- Ba3Bi2O (Pbam): r²SCAN+rVV10 Wulff-averaged surface energy 0.63 J m⁻², area fraction of the dominant facet family in the Wulff shape 36 %, flatness of the equilibrium crystal shape 1.17, elongation of the equilibrium crystal shape 1.03, sphericity (Wulff construction) 0.95, formation energy at a particle size of 5 nm -1.512 eV/atom
- Cs3Ag3Bi2 (R-3m): r²SCAN (remark: with most of the surface rearranged) Wulff-averaged surface energy 0.25 J m⁻², area fraction of the dominant facet family in the Wulff shape 40 %, flatness of the equilibrium crystal shape 1.78, elongation of the equilibrium crystal shape 1, sphericity (Wulff construction) 0.86, formation energy at a particle size of 5 nm -0.262 eV/atom
- Ca5Al2Bi6 (Pbam), face: (0 1 0): r²SCAN+rVV10 Wulff-averaged surface energy 0.63 J m⁻², area fraction of the dominant facet family in the Wulff shape 36 %, flatness of the equilibrium crystal shape 1.336, elongation of the equilibrium crystal shape 1.13, sphericity (Wulff construction) 0.92, formation energy at a particle size of 5 nm -0.602 eV/atom
- Sc4RuCu3 (Im-3m, No. 229): r²SCAN Wulff-averaged surface energy 1.53 J m⁻², flatness of the equilibrium crystal shape 1, elongation of the equilibrium crystal shape 1, sphericity (Wulff construction) 0.95, formation energy at a particle size of 5 nm -0.161 eV/atom
- GaCrO3 (R32, No. 155): r²SCAN Wulff-averaged surface energy 1.65 J m⁻², area fraction of the dominant facet family in the Wulff shape 50 %, flatness of the equilibrium crystal shape 1.171, elongation of the equilibrium crystal shape 1, sphericity (Wulff construction) 0.92, formation energy at a particle size of 5 nm -2.102 eV/atom
- Hf2MoIn (Fm-3m, No. 225): r²SCAN+rVV10 Wulff-averaged surface energy 2.211 J m⁻², area fraction of the dominant facet family in the Wulff shape 41 %, flatness of the equilibrium crystal shape 1, elongation of the equilibrium crystal shape 1, sphericity (Wulff construction) 0.97, formation energy at a particle size of 5 nm 0.166 eV/atom
- CrNi5 (C2/m, No. 12): r²SCAN+rVV10 Wulff-averaged surface energy 2.70 J m⁻², area fraction of the dominant facet family in the Wulff shape 35 %, flatness of the equilibrium crystal shape 1.1, elongation of the equilibrium crystal shape 1, sphericity (Wulff construction) 0.94, formation energy at a particle size of 5 nm 0.276 eV/atom
- YZr4N6 (C2/m): r²SCAN+rVV10 Wulff-averaged surface energy 1.429 J m⁻², area fraction of the dominant facet family in the Wulff shape 56 %, flatness of the equilibrium crystal shape 1.21, elongation of the equilibrium crystal shape 1.03, sphericity (Wulff construction) 0.83, formation energy at a particle size of 5 nm -1.691 eV/atom